Computed values

r2SCAN+rVV10 run on GeSb3Te6 (R3), (02-21) surface finished: E_surf = 0.26 J/m²
r2SCAN run on Ni7Ir3 (C2/m) finished: degree of cancellation of the positive thermal expansivity contribution by negative-γ phonon modes at T = 300 K (r2SCAN meta-GGA) = 0.00 %, r2SCAN full-QHA average linear CTE at 300 K = 9.9 10⁻⁶/K